Computed values

compound	system	theory	remark	¹⁷O quadrupole coupling constant (C_Q) [MHz]	η_Q
amorphous InGaZnO4	O atom (neighbours Ga at 1.91 Å (which has 4 O), Ga at 1.96 Å (5 O), Ga at 1.97 Å (3 O), In at 2.47 Å (6 O); 3.25 Å from the defect) at an O vacancy (charge 0; the missing O was bonded to 1 Ga and 3 Zn; nearest metals Ga at 1.5 Å, Zn at 1.5 Å, Zn at 2.6 Å, Zn at 2.7 Å and Ga at 3.6 Å)	LAK on r²SCAN geometries	such values missed their lab check; a learned potential made the glass	-2.53	0.85